At the r²SCAN level, orthorhombic Cs2HfWB2O9 in C222_1 shows a K0 of 40 GPa.